stannite Cu2ZnGeS4 in I-42m, V substituting for Zn, 1 in 4 by r2SCANh (remark: doubtful: the moment doesn't fit the electron count, so bands are partly filled on this k-mesh) -> calculated largest spacing between adjacent energy levels near the Fermi level 0.436 eV, calculated energy separation between the highest filled and lowest empty states 0.000 eV, net spin magnetic moment per cell 1.25 Bohr magnetons, largest local magnetic moment (spin contribution) 1.613 Bohr magnetons [observed: undoped Cu2ZnGeS4 (stannite, I-42m): band gap 2.25 eV (300 K, direct)]
YCu₃O₄ in #223 by WC -> electronic density of states near the Fermi level (within about 0.4 eV) 0.388 states/eV per atom
Cd₃HgTe₄ in #121, Bi replacing Cd (site 2 of 2), substituted fraction x = 1/15 by r2SCAN (remark: doubtful) -> ΔE_sub 2.06 eV
MoGe₅N₈ in #6, dopant pair: middle by TPSS -> calculated largest spacing between adjacent energy levels near the Fermi level 0.754 eV, calculated energy separation between the highest filled and lowest empty states 0.000 eV
Cd₂SSe in #6, In replacing Cd (site 1 of 6), substituted fraction x = 1/12 by HSE06 (remark: doubtful: it includes the strain energy of another functional's geometry) -> ΔE_sub 1.09 eV
YBr₃ in #148, free-standing 2D crystal, 3 layers thick by rVV10 -> ionisation energy 7.42 eV
Cs₂LiAgBr₃Cl in #99 by MACE-MPA-0 (machine-learned potential) -> single-crystal elastic constant C11 17.50 GPa, single-crystal elastic constant C12 20.10 GPa, single-crystal elastic constant C13 7.90 GPa, single-crystal elastic constant C33 27.11 GPa, single-crystal elastic constant C44 4.24 GPa, maximum zone-centre phonon frequency ω_max of the modelled cell 379.2 cm^-1
In3GaP2Sb2 in P1, Zn substituting for Ga, 1 in 4 by LDA (remark: doubtful: it includes the strain energy of another functional's geometry) -> ΔE_sub 0.30 eV